First-principles data

RPBE//rev-vdW-DF2 predicts that SiHF3* → SiF3* + H* on Co/Si-terminated CoSi2(110) (remark: it probably has a faster way to split) has a reaction barrier measured from the adsorbed reactant of 0.72 eV and an ETS − E(gas-phase reactant) of 0.79 eV.
RPBE predicts that diffusion of the interstitial B along the Σ5 (310)[001] symmetric tilt grain boundary in CsCl-type RhAl (remark: not checked against measurements) has an E_segr vs the same defect in bulk RhAl (<0 = bound) of -4.00 eV.